The recoil ejection of HF from the surface of rearranged form of amorphous HfO2 with F, then modified (added HF: 5.0 per nm²) (HF recoiling as a unit along the outward normal, bound to the surface by 1 F–Hf bond, its F initially 2.49 Å below the uppermost atom, 1.19 nm² supercell at 0 K) was studied in r2SCAN+rVV10 on r2SCAN geometries (remark: not checked against measurements; a learned potential made the glass), where its neutral HF removal energy at frozen geometry equals 1.97 eV.